r2SCAN+rVV10 gives La4SbAsSe2 [P2/m] an energy of formation of -1.99 eV per atom.